Simulation summary

When CsAgSe4 in P2_12_12_1, #19 is calculated with r2SCAN+rVV10 shifted to the HSE06 gap, the n_∞ is 2.57, the ion-clamped dielectric constant is 6.61, the refractive index at 589 nm is 3.18, the optical birefringence (λ → ∞) is 0.381, the birefringence value (Δn) at λ = 589 nm is 0.595 and the lowest photon energy with direct absorption coefficient α_dir ≥ 1 μm⁻¹ is 2.12 eV. We ran r2SCAN on SrAg2Au3 in Cmcm, #63 and found that its volume is 23 Å³/atom. We ran r2SCAN on Ti6NiSn2 in P-62m, #189 and found that its free-carrier plasma frequency is 1.87 eV, its √⟨v_F²⟩ is 2.09 ×10⁵ m/s, its λ × ρ_0 is 33.8 ×10⁻¹⁶ Ω m², its lowest plasma frequency ω_p is 1.04 eV, its largest principal value of ω_p is 2.89 eV and its resistivity–mean free path product along the best axis is 15.9 ×10⁻¹⁶ Ω m². We ran r2SCAN+rVV10 on meyerhofferite (CaB3O3(OH)5·H2O) and found that its effective mass of electrons is 0.62 m₀. We ran r2SCAN on ScPt7P2 in I4/mmm, #139 and found that its B_0 is 221 GPa. When hexagonal UPt3 is calculated with r2SCAN, the L* value is 76, the a* coordinate in CIELAB color space is -2, the CIELAB b* is 1 and the C* is 2. When La6Ag2ON in P21/c is calculated with r2SCAN+rVV10, the lanthanum 5d density of states at the Fermi energy per eV per lanthanum atom is 0.88, the lanthanum 4f density of states at the Fermi energy per eV per lanthanum atom is 0.071, the silver 4d density of states at the Fermi energy per eV per silver atom is 0.090, the oxygen 2p density of states at the Fermi energy per eV per oxygen atom is 0.022 and the nitrogen 2p density of states at the Fermi energy per eV per nitrogen atom is 0.044. We ran r2SCAN on Ba2Mg3Pt2 in C2/m and found that its shear modulus is 21.1 GPa, its modulus of elasticity is 54.4 GPa, its transverse contraction ratio is 0.29, its mass density is 6.58 g/cc, its modulus of hydrostatic compression is 41.9 GPa and its universal anisotropic index is 0.33. We ran r2SCAN on SrAu3Ga4 in P4/mmm, #123 and found that its average volume of strontium atoms by Bader partitioning is 19.2 Å^3, its average volume of gold atoms by Bader partitioning is 26.6 Å^3 and its average volume of gallium atoms by Bader partitioning is 16.5 Å^3. When YPO4·2H2O in C2/c is calculated with r2SCAN+rVV10, the average volume of yttrium atoms by Bader partitioning is 12.0 Å^3, the average volume of hydrogen atoms by Bader partitioning is 1.5 Å^3, the average volume of phosphorus atoms by Bader partitioning is 2.7 Å^3 and the average volume of oxygen atoms by Bader partitioning is 15.5 Å^3. We ran r2SCAN+rVV10 on Ba6Sb3P in P2_1/c, #14 and found that its C11 is 37.5 GPa, its C12 is 23.9 GPa, its C13 is 18.0 GPa, its C22 is 56.0 GPa, its C23 is 18.4 GPa and its C33 is 30.5 GPa. We ran r2SCAN on Hf2ZrNiPd3As4 in Pm, #6 and found that its C46 is -3.2 GPa. When CoPd2Te2 in Ibam, #72 is calculated with r2SCAN, the shear modulus is 40.4 GPa, the modulus of elasticity is 107 GPa, the transverse contraction ratio is 0.32, the mass density is 9.54 g/cc, the modulus of hydrostatic compression is 97.0 GPa and the universal anisotropic index is 0.50. We ran r2SCAN+rVV10 on In2SBr in C2/m, #12 and found that its volume is 29 Å³/atom. When C14H22CoN4O10 in P-1, #2 is calculated with r2SCAN+rVV10, the volume is 9 Å³/atom. We ran r2SCAN on Ba4Cu2Sc2O9 in Fmmm, #69 and found that its C44 is 36.5 GPa, its C55 is 25.3 GPa and its C66 is 61.7 GPa.